{"formula": "bare Au(111) surface", "case": "etch step HBr(g) → Br (on 3 Au) + H (on 1 Au) (HBr breaking its H-Br bond), 1.16 nm² cell", "xc": "r²SCAN+rVV10", "r(Br-H) at the TS, bond broken [angstrom]": 1.92, "lower bound on the imaginary-mode wavenumber of the transition state [1/cm]": 235}